First-principles data

N_O near the a-Al₂O₃/bixbyite In₂O₃(001) interface, 2.5 Å into the bixbyite In2O3 from interface 1 | HISS (remark: one site in one model; shallow levels aren't counted) | net charge of the most stable defect state at E_F − E_V = 0 in bixbyite In₂O₃: 3 e | energetically favored defect charge for a Fermi energy at the bottom of the bixbyite In₂O₃ conduction band: -1 e